Calculated properties

Compound; Case; Theory; H–S separation at the saddle point for the bond that forms [Å]; O–H separation at the saddle point for the bond that breaks [Å]; Smallest of the 3 scissile sulfur–tungsten bond distances at the transition state [Å]; Longest of the 3 scissile S–W bond lengths in the TS geometry [Å]; Lower bound on ν_imag of the transition state [1/cm]; ΔE_ZPE of the transition state with respect to the isolated reactants [eV]
bare W(110) slab; "reaction C4H9S* + H2O → BuSH + OH* at a full inhibitor layer of butanethiol (bound by BuSH → C4H9S* + ½ H2; 6.1 per nm²), 1.48 nm² cell"; r²SCAN+rVV10; 1.45; 1.45; 2.54; 3.61; 468; -0.02